Simulation summary

According to r2SCAN+U+rVV10 shifted to the HSE06 gap, Cs3K3MnBr8 (space group R-3m) has a long-wavelength limit of the optical refractive index n∞ of 1.63, an electronic contribution to the dielectric constant of 2.65, a refractive index at 589 nm of 1.65, a static electronic birefringence of 0.012, a Δn at 589 nm of 0.014 and a Vd of 35. Experimentally, F2H5N (Pmna) has a refractive index of 1.39 (solid, at 589 nm, anisotropic crystal). At the r2SCAN+rVV10 shifted to the HSE06 gap level, F₂H₅N (space group Pmna) shows a long-wavelength limit of the optical refractive index n∞ of 1.39, an electronic contribution to the dielectric constant of 1.94, a refractive index at 589 nm of 1.40, a static electronic birefringence of 0.020, a Δn at 589 nm of 0.020 and a Vd of 120. According to r2SCAN+rVV10 shifted to the HSE06 gap, Cl₆Ga₄H (space group Pmn2₁) has a long-wavelength limit of the optical refractive index n∞ of 1.98, an electronic contribution to the dielectric constant of 3.92, a refractive index at 589 nm of 2.04, a static electronic birefringence of 0.028, a Δn at 589 nm of 0.039 and a Vd of 22. At the r2SCAN+rVV10 shifted to the HSE06 gap level, copper(II) chromate (space group Imma) shows a long-wavelength limit of the optical refractive index n∞ of 2.25, an electronic contribution to the dielectric constant of 5.06, a refractive index at 589 nm of 2.35, a static electronic birefringence of 0.170, a Δn at 589 nm of 0.208 and a Vd of 17. According to r2SCAN shifted to the HSE06 gap, AlS₂₁Si₃Y₉ (space group R3) has a long-wavelength limit of the optical refractive index n∞ of 2.50, an electronic contribution to the dielectric constant of 6.26, a refractive index at 589 nm of 2.63, a static electronic birefringence of 0.006, a Δn at 589 nm of 0.006 and a Vd of 16. At the r2SCAN+rVV10 shifted to the HSE06 gap level, the silver lead zirconium chloride Ag₂PbZrCl₈ (space group P1̄) shows a long-wavelength limit of the optical refractive index n∞ of 2.01, an electronic contribution to the dielectric constant of 4.02, a refractive index at 589 nm of 2.08, a static electronic birefringence of 0.131, a Δn at 589 nm of 0.164 and a Vd of 17. According to r2SCAN shifted to the HSE06 gap, the sodium protactinium titanium sulfide Na₃PaTi₂S₆ (space group C2/m) has a long-wavelength limit of the optical refractive index n∞ of 3.01, an electronic contribution to the dielectric constant of 9.08, a refractive index at 589 nm of 2.60, a static electronic birefringence of 0.962, a Δn at 589 nm of 1.349 and an energy at which direct absorption first reaches 1 per micrometre of 1.32 eV. According to r2SCAN shifted to the HSE06 gap, vanadium antimonate (space group Pnna) has a long-wavelength limit of the optical refractive index n∞ of 2.50, an electronic contribution to the dielectric constant of 6.24, a refractive index at 589 nm of 2.70, a static electronic birefringence of 0.132, a Δn at 589 nm of 0.174 and an energy at which direct absorption first reaches 1 per micrometre of 2.60 eV. As measured, InAs (F-43m) has a refractive index of 3.5 (at 4000 nm) and an electronic permittivity of 12.3 (table mostly at 300 K). At the r2SCAN+rVV10 shifted to the HSE06 gap level, indium arsenide (space group P4₂/mnm) shows a long-wavelength limit of the optical refractive index n∞ of 3.30, an electronic contribution to the dielectric constant of 10.9, a refractive index at 589 nm of 3.55, a static electronic birefringence of 0.050, a Δn at 589 nm of 0.033 and an energy at which direct absorption first reaches 1 per micrometre of 0.64 eV. According to r2SCAN shifted to the HSE06 gap, samarium hydroxide sulfate (space group P2₁/c) has a long-wavelength limit of the optical refractive index n∞ of 1.73, an electronic contribution to the dielectric constant of 2.99, a refractive index at 589 nm of 1.75, a static electronic birefringence of 0.017, a Δn at 589 nm of 0.017 and a Vd of 70. According to r2SCAN+rVV10 shifted to the HSE06 gap, C₁₀H₈N₈Pt (space group C2/c) has a long-wavelength limit of the optical refractive index n∞ of 2.02, an electronic contribution to the dielectric constant of 4.09, a refractive index at 589 nm of 2.15, a static electronic birefringence of 0.598, a Δn at 589 nm of 0.738 and a Vd of 8.4. According to r2SCAN+U shifted to the HSE06 gap, the magnesium titanium oxide MgTi₄O₈ (space group P1) has a long-wavelength limit of the optical refractive index n∞ of 2.38, an electronic contribution to the dielectric constant of 5.64, a refractive index at 589 nm of 2.21, a static electronic birefringence of 0.326, a Δn at 589 nm of 1.350 and an energy at which direct absorption first reaches 1 per micrometre of 1.57 eV.